Calculated properties

ScCsS2 (C2/c) | DFT (PBEsol) | mean high-frequency relative permittivity 3.707 | mean long-wavelength refractive index 1.925
Ti2La2O7 (C2/m) | MACE-MPA-0+D3(BJ) (machine-learned potential) | formation enthalpy -3.48 eV/atom
AgCs2Cl7 (I4/mmm) | r2SCAN meta-GGA (remark: without LO-TO splitting) | highest-frequency Γ mode without LO–TO splitting 351 cm^-1
In2AlN2Sb (P3m1) | MACE-MPA-0 (machine-learned potential) | lowest q = 0 optical phonon frequency ν_opt (minus sign if imaginary) 31.62 cm^-1